At the transition-state theory on ωB97M(2)//PBE0-D3(BJ) level, the gas-phase reaction SiMe3(OEt) + NH3 → SiMe3(NH2) + EtOH (remark: not checked against measurements; the barrier from the reactants' complex may be much higher) shows a log10 of the pseudo-first-order rate coefficient (s⁻¹) at 200 °C under 100 Pa of the co-reactant of -14.5, a log10 of the pseudo-first-order rate coefficient (s⁻¹) at 300 °C under 100 Pa of the co-reactant of -11.6 and a log10 of the pseudo-first-order rate coefficient (s⁻¹) at 400 °C under 100 Pa of the co-reactant of -9.5. At the LDA level, Mg-doped tetragonal (P42/nmc) Hf<sub>0.5</sub>Zr<sub>0.5</sub>O<sub>2</sub> with Mg on 3.12% of cation sites and compensating vacancies on 1.56% of O sites (clamped to the polar phase's (001) plane at -3% biaxial strain, in its own lowest orientation, one quasi-random Zr16Hf15MgO63 cell) (remark: not checked against measurements) shows a smallest of the three pseudocubic lattice parameters of 4.846 Å, an intermediate edge length of the pseudocubic cell of 5.032 Å and a largest pseudocubic lattice parameter of 5.137 Å. At the PBEsol on r2SCAN geometries level, Cd_Ga at the (0001) extrinsic stacking fault in GaN (space group P6<sub>3</sub>mc, hexagonal) (charge -1) (remark: not checked against measurements) shows a dopant segregation energy at the site closest to the fault plane, taken from the side of the polar fault with the lower dopant energy, negative values meaning segregation is favored of 0.182 eV and a dopant segregation energy at the most favorable site near the fault, taken from the side of the polar fault with the lower dopant energy, negative values meaning segregation is favored of 0.023 eV. According to rev-vdW-DF2//r2SCAN+rVV10, the reaction Cl* + AsH3 → AsH2* + HCl on Si(100)-(2×1):Cl with one Cl per dimer atom (1.18 nm² cell) (remark: not checked against measurements) has an E(separated products) − E(separated reactants) of 0.29 eV. According to CCSD(T)//PBE0-D3(BJ), the gas-phase reaction CH2CHCHCCCH2 → CH2CHCCCCH + H2 (remark: the same calculation in ωB97M-V missed its lab check on main-group barriers) has a ΔH‡ at 298 K for one step of 336.6 kJ mol⁻¹. According to r²SCAN, hydrogen interstitial (H_i) in a-InGaZnO<sub>4</sub> quenched at a rate of 270 K/ps (charge -1, with H bonded to Ga at 1.67 Å, Zn at 1.82 Å, and 2.44 Å from the nearest O) (remark: a learned potential made the glass; this method's wavenumbers just missed their lab check) has a top harmonic frequency among the H vibrations of 1597 1/cm and a Bader charge of H of -0.47 e. According to r2SCAN + transition-state theory with a kT/h prefactor, non-defect O atom near the interface of a-InGa<sub>3</sub>Zn<sub>2</sub>O<sub>8</sub> with an a-HfO<sub>2</sub> overlayer (6.3 Å into the amorphous InGa3Zn2O8 from interface 2, total charge +1, reaction: O-H → H on another O, sought towards the channel's middle) (remark: one path at one site in one model; the products have a lower arrangement; not checked against measurements) has a decadic logarithm of the ZPVE-corrected rate constant of the reverse reaction in s⁻¹ at 125 °C of 4.0 and a decadic logarithm of the ZPVE-corrected rate constant of the reverse reaction in s⁻¹ at 400 °C of 7.9. According to PBEsol+SOC + Boltzmann transport, bcc W(110) under a thin melt-quenched SiC layer (layer of 44 atoms per nm², mean of 2 samples, 114 Å² surface cell) (remark: the same calculation in r2SCAN missed its lab check; a learned potential made the layer) has a degree of diffuse electron scattering, 1 - p (0 when purely specular) of 0.709, a surface-scattering contribution to the resistivity–thickness product per surface, thick-film limit, averaged over current directions of 11.18 μΩ cm nm, a surface-scattering contribution to the resistivity–thickness product per surface, thick-film limit, current along [001] of 13.29 μΩ cm nm and a surface-scattering contribution to the resistivity–thickness product per surface, thick-film limit, current along [1-10] of 9.06 μΩ cm nm. According to rev-vdW-DF2, 3-layer WS<sub>2</sub> with AbA BcB CaC stacking (sites lettered from the bottom, anions in capitals) (remark: not checked against measurements) has a Δz between the facing atomic planes of layers 1 and 2 (bottom layer = 1) of 3.051 Å and a Δz between the facing atomic planes of layers 2 and 3 (bottom layer = 1) of 3.051 Å. According to ωB97X-D3(BJ), gaseous SnH3(CF3) (name: trihydrido(trifluoromethyl)tin) has a q<sub>Hirshfeld</sub>(Sn) of 0.41 e, a Hirshfeld atomic charge of each H of -0.07 e and a q<sub>Hirshfeld</sub>(CF3) of -0.20 e. According to RPBE on rescaled r2SCAN geometries, a substrate-free layer, 1.46 nm thick, parallel to the (100) plane of PtAl (space group P2<sub>1</sub>3, cubic) (12 atomic layers, both faces Al/Pt-terminated and cut 0.92 Å above the next Al/Pt layer, 300 K, current along the less conductive in-plane <100> axis) (remark: not checked against measurements) has a ballistic Landauer conductance per width of 4.94 G₀/nm, a ballistic conductance per unit cross-sectional area of 0.258 ×10¹⁵ S/m², a bulk-normalized ballistic conductance per area of 1.11 and a conductivity relative to bulk at the same constant relaxation time of 1.15. According to r2SCAN+rVV10, wurtzite AlN with 8.33% Y on the cation sublattice ((0001) film at +2% biaxial strain, one quasi-random Al44Y4N48 cell) has a volume/cation of 22.34 Å³, a c/a axial ratio of 1.532, a u<sub>avg</sub> (wurtzite internal parameter) of 0.3912 and a mean in-plane stress (tensile positive) of 7.8 GPa.